Simulation summary

When Cl diffusion along the coincidence interface of Cu(111) with Ta-terminated trigonal Ta2N(0001) (13:9 surface unit cells, twist angle 13.9°, in-plane strain in Ta₂N of -1.2% and -1.2%) is calculated with r2SCAN (remark: this method missed its lab check; an idealized interface), the activation energy for migration of the Cl–vacancy pair on Cu sites along [-101] is 1.81 eV and the activation energy for migration of the Cl–vacancy pair on Cu sites along [1-21] is 1.81 eV.